MgPtO2(OH)2 [P6_3/m] / HSE06 / theoretical smallest valence-to-conduction band separation at the same k-point 3.65 eV
SrNb6O16 [Amm2] / HSE06 / theoretical smallest valence-to-conduction band separation at the same k-point 3.80 eV / theoretical band gap including spin-orbit coupling 3.14 eV
Ba3Sr3Lu2Ir2O12 [R32] / HSE06 / theoretical smallest valence-to-conduction band separation at the same k-point 3.55 eV / theoretical band gap including spin-orbit coupling 3.39 eV
Cs4NbAlSb4 [I222] / HSE06 / theoretical smallest valence-to-conduction band separation at the same k-point 0.75 eV / theoretical band gap including spin-orbit coupling 0.69 eV
alpha-quartz GeO2 [P3121] / HSE06 / theoretical smallest valence-to-conduction band separation at the same k-point 5.53 eV / theoretical band gap including spin-orbit coupling 5.46 eV [measured: band gap = 6.6 eV (hexagonal, quartz type)]
Ba2InBi2F [P2_12_12_1] / HSE06 / theoretical smallest valence-to-conduction band separation at the same k-point 1.06 eV / theoretical band gap including spin-orbit coupling 0.50 eV
Mg2InAl3Te4Se4 [P2] / HSE06 / theoretical smallest valence-to-conduction band separation at the same k-point 2.48 eV / theoretical band gap including spin-orbit coupling 2.33 eV
CuPS [Pbcn] / HSE06 / theoretical smallest valence-to-conduction band separation at the same k-point 1.45 eV
Lu3ScO6 [R-3] / HSE06 / theoretical smallest valence-to-conduction band separation at the same k-point 6.11 eV
Sr4Sb2O [I-42d] / HSE06 / theoretical smallest valence-to-conduction band separation at the same k-point 1.12 eV
Li3In17N18 [Cm] / HSE06 / theoretical smallest valence-to-conduction band separation at the same k-point 0.82 eV
BaZrSeS2 [P4/mbm] / r²SCAN+rVV10 / theoretical smallest valence-to-conduction band separation at the same k-point 0.95 eV
K4ZnAs2 [R-3m] / HSE06 / theoretical smallest valence-to-conduction band separation at the same k-point 1.49 eV / theoretical band gap including spin-orbit coupling 1.41 eV
hexagonal NiS / r2SCAN / theoretical smallest valence-to-conduction band separation at the same k-point 1.03 eV
SnGe2O6 [P4_2/mnm] / HSE06 / theoretical smallest valence-to-conduction band separation at the same k-point 3.21 eV / theoretical band gap including spin-orbit coupling 3.22 eV
Al2SbAs [Pmm2], NM calculation / r²SCAN+rVV10 / theoretical smallest valence-to-conduction band separation at the same k-point 0.75 eV
Bi2Mg4O9 [P-3c1] / HSE06 / theoretical smallest valence-to-conduction band separation at the same k-point 2.85 eV
Cu2Se [P4212] / HSE06 / theoretical smallest valence-to-conduction band separation at the same k-point 0.37 eV [measured: Cu2Se (fluorite, Fm-3m): band gap = 1.2 eV (300 K, direct, uncertain)]
SnGeO4 [Cmmm] / HSE06 / theoretical smallest valence-to-conduction band separation at the same k-point 2.97 eV / theoretical band gap including spin-orbit coupling 2.97 eV
GaO [Imm2] / HSE06 / theoretical smallest valence-to-conduction band separation at the same k-point 2.84 eV / theoretical band gap including spin-orbit coupling 2.82 eV
Nb5V7O30 [Pm] / HSE06 / theoretical smallest valence-to-conduction band separation at the same k-point 3.22 eV
Fe9Si13O29(OH)9N [P1] / r²SCAN+U+rVV10 / theoretical smallest valence-to-conduction band separation at the same k-point 3.10 eV
La4Al2O9 [P2_1/c] / HSE06 / theoretical smallest valence-to-conduction band separation at the same k-point 5.77 eV / density ρ 5.30 g cm⁻³ / formation energy ΔE_cp relative to the most competing phases -7 meV atom⁻¹
CaCdIn(OH)S3 [R-3m] / HSE06+D3 / theoretical smallest valence-to-conduction band separation at the same k-point 2.44 eV / theoretical band gap including spin-orbit coupling 2.07 eV / density ρ 4.48 g cm⁻³ / formation energy ΔE_cp relative to the most competing phases 63 meV atom⁻¹